gas-phase dissociative ionization e⁻ + NHiPr → NiPr + H⁺ + 2 e⁻, parent molecule: isopropylaminyl radical / CCSD(T)//ωB97X-D3(BJ) (remark: not checked against measurements) / thermochemical threshold energy at 0 K: 17.23 eV
gas-phase ion-pair formation e⁻ + MoCp2 → MoCp⁺ + Cp⁻ + e⁻ / r2SCAN-D4//ωB97X-D3(BJ) (remark: not checked against measurements) / thermochemical threshold energy at 0 K: 9.38 eV